Compound	Symmetry	Functional	Elastic stiffness C46 [GPa]
Ba5SiO4Cl6	No. 15	r2SCAN meta-GGA	-3.5